{"formula": "aqueous conversion of [Ti(C4H3O6)(OH)3(H2O)]²⁻ (distorted octahedral, singlet, ligand bound by 1 alcohol O and 1 carboxyl O, protonated at alcohol O) to [Ti(C4H3O6)(OH)3]²⁻ (octahedral, singlet, ligand bound by 1 alcohol O and 2 carboxyl O, protonated at alcohol O)", "case": "balanced by liquid water; ligand, in any protonation state: L-tartrate", "xc": "LC-ωPBE-D3(BJ)/SMD//B3LYP-D4 with no outer waters", "remark": "not checked against measurements", "standard Gibbs energy difference (products − reactants) at 25 °C [kJ/mol]": -17.4}
{"formula": "aqueous conversion of [Cu(C3H3NS)(H2O)3]⁺ (tetrahedral, singlet, ligand bound by 1 ring N) to [Cu(C3H3NS)(H2O)2]⁺ (T-shaped, singlet, ligand bound by 1 ring N)", "case": "balanced by liquid water; ligand, in any protonation state: thiazole", "xc": "ωB97M-V/SMD//B3LYP-D4 with 12 explicit outer waters and a learned potential's vibrations", "remark": "not checked against measurements; unsure by about 10 kJ/mol", "standard Gibbs energy difference (products − reactants) at 25 °C [kJ/mol]": 1.0}
{"formula": "aqueous conversion of [Ca(OH)(H2O)6]⁺ (capped trigonal prismatic, singlet) to [Ca(OH)(H2O)4]⁺ (trigonal bipyramidal, singlet)", "case": "balanced by liquid water", "xc": "PBE0-D3(BJ)/SMD//B3LYP-D4 with no outer waters", "remark": "not checked against measurements", "standard Gibbs energy difference (products − reactants) at 25 °C [kJ/mol]": 11.9}
{"formula": "aqueous conversion of [Sr(NH2OH)(H2O)7]²⁺ (dodecahedral, singlet, ligand bound by 1 amine N, protonated at O on N) to [Sr(NH2OH)(H2O)6]²⁺ (capped octahedral, singlet, ligand bound by 1 amine N, protonated at O on N)", "case": "balanced by liquid water; ligand, in any protonation state: hydroxylamine", "xc": "r2SCAN-D4/SMD//B3LYP-D4 with no outer waters", "remark": "not checked against measurements", "standard Gibbs energy difference (products − reactants) at 25 °C [kJ/mol]": 19.0}